formula; symmetry; case; theory; remark; result
Sc3SeS2; #71; (001) facet, 22.2 Å film; PBEsol; -; N(E) within ~0.2 eV of E_F 0.605 states/eV per atom
Ni3Au4; #139; neutral antisite Ni on the Au sublattice (NiAu) (12-fold site), 35-atom cell, Ni-rich; r²SCAN; -; formation enthalpy 0.39 eV
Mn2Fe5Co; #107; (100) facet, 9.8 Å film; r²SCAN; -; "N(E) within ~0.2 eV of E_F 0.817 states/eV per atom; electron spin polarization in an energy window around E_F -55.52 %; highest spin magnetic moment among all atomic sites 3.932 μ_B"
Ga4TeSe3; Pmn21; Bi substituting for Te, 1 in 4; optPBE-vdW; doubtful: the k-points may have missed a band edge, or a crossing of bands; calculated maximum gap around the Fermi energy 0.221 eV